First-principles data

| crystal | symmetry | theory | static dielectric constant | lab value |
|---|---|---|---|---|
| MgTiO₃ | R3m, No. 160 | DFT (PBEsol) | 163.3 | MgTiO3 (R-3): static permittivity 17 |